Simulation summary

Crystal	Space group	Case	lab value	Functional	Remark	Result
SiO$_2$	P6$_3$22	uniaxial [0001] strain of -1.6%	SiO2 (amorphous): electron mass 0.5 m_e (film, tunnelling effective mass, thermally grown thin oxide, Fowler-Nordheim tunnelling)	DFT (PBEsol)	-	conduction-band effective mass 0.57 m_e
SrBaNa$_2$B$_2$O$_6$	C2/m	C2/m atomic arrangement with 60% mixed pairs	-	DFT (PBEsol)	-	V/N 12.8 Å³/atom
Ta2VFe3	R-3m	+4.5% biaxial strain in the (0001) plane	-	SevenNet-0 (machine-learned potential)	-	energy relative to the unstrained structure 39.74 meV atom⁻¹; mean in-plane stress σ$_∥$ (positive = tensile) 9.783 GPa
Zn$_3$Cd$_5$S$_8$ (zinc cadmium sulfide)	Pm	-	-	DFT (PBEsol)	-	orientationally averaged effective hole mass (harmonic average) 0.361 m_e
Zr$_2$Ti$_2$Ge$_3$ (zirconium titanium germanide)	C2/m	-	-	r2SCAN meta-GGA	-	lattice parameter a 12.13 Å; lattice parameter b 3.837 Å; unit-cell edge length c 6.242 Å; density 5.781 g/cm^3; nearest-neighbor distance averaged over all atoms 2.567 Å; β angle of the conventional unit cell 101.2 degrees
CdHg$_2$Zn$_2$S$_5$ (cadmium mercury zinc sulfide)	R3m	-	-	HSE06 hybrid DFT	-	computed band gap 1.27 eV
intermetallic Mn$_{14}$CrCo	P4/mmm	at a pressure of 16 GPa	-	MEAM (force field)	-	V/N 11.3 Å³/atom
intermetallic TaWCo$_4$	P$\bar{3}$m1	-	-	PET-OMat-S (machine-learned potential)	-	bulk modulus K 222 GPa
intermetallic Mg$_2$ZnAl	P6$_3$/mmc	-	-	AM05	-	heat of formation 0.06 eV atom⁻¹
BaZrPd$_2$Sb$_2$ (barium zirconium palladium antimonide)	P$\bar{3}$m1	(0001) biaxial strain, ε = +1.5%	-	SCAN	-	computed band gap 0.00 eV
BaPbF$_6$ (barium lead fluoride)	R$\bar{3}$	-	-	HSE06 hybrid DFT	-	computed direct band gap 5.361 eV
AlSn$_2$NbO$_6$ (aluminum tin niobium oxide)	Amm2	-	-	r2SCAN meta-GGA	-	orientationally averaged effective hole mass (harmonic average) 0.532 m_e
C16H10ZnN4O2	P-1	at 3 GPa	-	r2SCAN+D3(BJ)	without LO-TO splitting	highest optical phonon frequency at Γ 3238 cm⁻¹
SeO2	P42/mbc	-3.6% uniaxial strain along [100], other dimensions held	-	rev-vdW-DF2	-	computed direct band gap 3.494 eV
alpha-quartz GeO$_2$	P3$_1$21	uniaxial [1$\bar{1}$00] strain of +1.5%	unstrained GeO2 (hexagonal, quartz type, P3121): band gap 6.6 eV	ωB97X	-	computed band gap 10.52 eV
Al$_2$In$_3$PSb$_4$	C2	(001) biaxial strain, ε = -3%	-	HSE06 hybrid DFT	doubtful: two programs disagree under PBEsol	conduction-band effective mass 0.16 m_e
SiSSe	Ima2	-	SiSSe (phase not stated): density 2.67 g/cm³ (orthorhombic, shock-synthesised, X-ray density)	r2SCAN+D3(BJ)	-	lattice parameter a 5.662 Å; lattice parameter b 9.834 Å; unit-cell edge length c 5.697 Å; density 2.913 g/cm^3; nearest-neighbor distance averaged over all atoms 2.183 Å
ScCu5	F-43m	-	-	DFT (PBEsol)	-	bulk modulus K 140 GPa
GeSiC	P$\bar{3}$m1	-	-	rev-vdW-DF2	-	density of electronic states g(E) within roughly 0.2 eV on either side of the Fermi level 0.187 states/eV per atom
intermetallic RhPt$_5$Al$_4$	P4/mmm	-	-	DFT (PBEsol)	-	heat of formation -0.77 eV atom⁻¹
intermetallic Au$_5$Sn	R32	under biaxial strain of -4.5% in the (11$\bar{2}$0) plane, other dimensions fixed	unstrained Au5Sn (R32): band gap 0 eV (a metal, no gap)	OFR2	-	computed band gap 0.00 eV
AgGaCl$_4$ (silver gallium chloride)	P$\bar{1}$	-	-	SevenNet-0+D3(BJ) (machine-learned potential)	-	V/N 26.7 Å³/atom
SnCd$_4$SiO$_8$	P2/m	-	-	DFT (PBEsol)	without LO-TO splitting	highest optical phonon frequency at Γ 762 cm⁻¹
MnCoCdSi	P4mm	+3.6% biaxial strain in the (100) plane, other dimensions held	-	PET-OMat-S (machine-learned potential)	-	energy relative to the unstrained structure 26.78 meV atom⁻¹; mean in-plane stress σ$_∥$ (positive = tensile) 7.854 GPa
Ga$_3$B$_3$As$_4$Sb$_2$	P3m1	(0001) biaxial strain, ε = -2.4%	-	DFT (PBEsol)	-	energy relative to the unstrained structure 10.90 meV atom⁻¹; mean in-plane stress σ$_∥$ (positive = tensile) -3.799 GPa
zircon-type VScO$_4$	I4$_1$/amd	under biaxial strain of +3% in the (001) plane, other dimensions fixed	-	r2SCAN meta-GGA	-	energy relative to the unstrained structure 20.13 meV atom⁻¹; mean in-plane stress σ$_∥$ (positive = tensile) 8.694 GPa
Hf2Ni2AlAs	I-42d	+2% uniaxial strain along [001]	-	HSE06 hybrid DFT	-	computed direct band gap 0.705 eV; energy relative to the unstrained structure 4.059 meV atom⁻¹; uniaxial normal stress (compression negative) 3.843 GPa
MoIr3Pt2	C2/m	on the lattice of MoIr3Co2	-	r2SCAN meta-GGA	-	computed band gap 0.00 eV
intermetallic Mg$_4$Sc$_5$Ni	P4/mmm	under uniaxial strain of +2% in the [001] direction, other dimensions fixed	-	HSE06 hybrid DFT	-	computed band gap 0.00 eV
KAgO$_2$ (potassium silver oxide)	Pmmm	-	-	AM05	-	orientationally averaged effective hole mass (harmonic average) 1.701 m_e
TaTiN (tantalum titanium nitride)	P4/nmm	-	-	r2SCAN+rVV10	-	computed band gap 0.00 eV
PtPd$_3$P (platinum palladium phosphide)	C2/m	(001) biaxial strain, ε = -1%	-	SCAN	-	density of electronic states g(E) within roughly 0.2 eV on either side of the Fermi level 0.408 states/eV per atom